First-principles data

Task: estimate the CCSD(T)//PBE0-D3(BJ) result for the gas-phase reaction Mg(EtCp)2 + H2O → Mg(EtCp)(OH) + EtCpH (remark: not checked against measurements).
Answer: reaction enthalpy change, ΔH_rxn (298 K) 34.8 kJ/mol

Q: What does PBE0-D3(BJ) give for the gas-phase reaction Ti(OiPr)4 + SiH4 → TiH(OiPr)3 + SiH3(OiPr) (remark: not checked against measurements)?
A: The reaction enthalpy change, ΔH_rxn (298 K) is 73.1 kJ/mol and the reaction entropy ΔSr (298 K, 1 bar) is 62 J/(mol K).

Task: estimate the ωB97M(2)//PBE0-D3(BJ) result for the gas-phase reaction NH3 → NH2 + H (remark: not checked against measurements).
Answer: molar enthalpy of reaction at 298 K 450.0 kJ/mol

Q: What does r²SCAN-D4//PBE0-D3(BJ) give for the gas-phase reaction CH2CHCCH → CH2CCCH + H?
A: The molar enthalpy of reaction at 298 K is 378.8 kJ/mol.

Q: What does PBE0-D3(BJ)//ωB97X-D3(BJ) give for the gas-phase ligand exchange Rh(CH2CHCH2)3 + SiH2Cl2 → Rh(CH2CHCH2)2Cl + SiH2ClCH2CHCH2 (remark: not checked against measurements)?
A: The enthalpy change from reactants to products at 298 K is 41.4 kJ/mol.

Task: estimate the ωB97M(2)//PBE0-D3(BJ) result for the gas-phase reaction Ti(NHEt)(NMe2)3 → Ti(NH2)(NMe2)3 + C2H4 (remark: not checked against measurements).
Answer: reaction enthalpy change, ΔH_rxn (298 K) 72.2 kJ/mol

Q: What does r²SCAN-D4//PBE0-D3(BJ) give for the gas-phase reaction Se(NEt2)2 → SeH(NEt2) + EtN=CHMe (remark: not checked against measurements)?
A: The reaction enthalpy change, ΔH_rxn (298 K) is 31.1 kJ/mol.

Q: What does CCSD(T)//PBE0-D3(BJ) give for the gas-phase reaction TiCp2Cl2 + SiH4 → TiCp2HCl + SiH3Cl (remark: not checked against measurements)?
A: The reaction enthalpy change, ΔH_rxn (298 K) is 33.3 kJ/mol.

Task: estimate the r²SCAN-D4//PBE0-D3(BJ) result for the gas-phase reaction GeH3(OiPr) → GeH4 + Me2CO (remark: not checked against measurements).
Answer: reaction enthalpy change, ΔH_rxn (298 K) 61.6 kJ/mol

Q: What does ωB97M-V//PBE0-D3(BJ) give for the gas-phase reaction CH3C(CH2)NC(CH3)NC(CH3)CH3 → CH3C(CH2)NCCH3 + CH3C(CH3)N (remark: not checked against measurements)?
A: The molar enthalpy of reaction at 298 K is 334.8 kJ/mol.

Q: What does PBE0-D3(BJ) give for the gas-phase reaction CH3C(NH)NH2 → NH2CNH + CH3 (remark: not checked against measurements)?
A: The molar enthalpy of reaction at 298 K is 368.6 kJ/mol and the reaction entropy ΔS at T = 298 K and p = 1 bar is 168 J/(mol K).

Q: What does r²SCAN+rVV10//PBE0-D3(BJ) give for the gas-phase reaction AlH2(iPr-amd) → AlH2(CH3) + CH3CH(CH3)NC(CH3)NCHCH3 (iPr-amd: N,N'-diisopropylacetamidinate) (remark: the same calculation in ωB97M-V missed its lab check)?
A: The molar enthalpy of reaction at 298 K is 280.7 kJ/mol.

Task: estimate the ωB97M-V//ωB97X-D3(BJ) result for the gas-phase abstraction Ru(C2H5)Cp(CO)2 + NH2 → Ru(C2H4)Cp(CO)2 + NH3 (remark: this method missed its lab check on transition metals' reaction enthalpies).
Answer: enthalpy change from reactants to products at 298 K -64.2 kJ/mol, reaction free energy ΔG at 100 °C and 1 bar -68.1 kJ/mol, reaction free energy ΔG at 200 °C and 1 bar -69.3 kJ/mol, reaction free energy ΔG at 300 °C and 1 bar -70.7 kJ/mol and reaction free energy ΔG at 400 °C and 1 bar -72.0 kJ/mol

Q: What does PBE0-D3(BJ) give for the gas-phase reaction Al(tBu)Cl2 → AlHCl2 + Me2C=CH2 (remark: not checked against measurements)?
A: The reaction enthalpy change, ΔH_rxn (298 K) is 107.5 kJ/mol and the reaction entropy ΔSr (298 K, 1 bar) is 150 J/(mol K).

Q: What does PBE0-D3(BJ)//ωB97X-D3(BJ) give for the metathesis reaction Zn(C2H5)2 + Al(CH3)3 → Zn(C2H5)(CH3) + Al(C2H5)(CH3)2 in the gas phase (remark: not checked against measurements)?
A: The enthalpy change from reactants to products at 298 K is -2.8 kJ/mol.

Q: What does r²SCAN+rVV10//PBE0-D3(BJ) give for the gas-phase reaction Al(CH3CH(CH2)CH3)2(Me-amd) → Al(CH3CH(CH2)CH3)2 + Me-amd (Me-amd: N,N'-dimethylacetamidinate) (remark: not checked against measurements)?
A: The molar enthalpy of reaction at 298 K is 477.8 kJ/mol.